DFT results

Ti₃MoSi₃Ge in Pmm2, Ga incorporated on the Si sublattice (Ga_Si) (site 3 of 3), -2.4% biaxial strain in the (001) plane (indexed on the ordered cell), 16.7% Ga doping by DFT-PBE => density of electronic states g(E) within roughly 0.4 eV on either side of the Fermi level 0.643 states/eV per atom